* LiCuCdS$_{2}$ (space group No. 156): r²SCAN net magnetization 0.00 Bohr magnetons per atom